Computed values

compound, space group, theory, average electron effective mass [mₑ]
ordered MgSe0.5Te0.5, P4/mmm, MN12-L, 0.30